FeTlCs2F6 in Fm-3m, (110) slab, 6.6-Å-thick slab by PBE => EA 3.77 eV
SnGeTe2 in Cm, (010) slab, 6.4-Å-thick slab by LDA => EA 4.25 eV
Rh2O3 in R-3c, (0001) surface, 4.6 Å film by PBE => EA 4.81 eV
rucklidgeite (Bi2PbTe4), freestanding sheet, 1L by vdW-DF-cx => EA 4.48 eV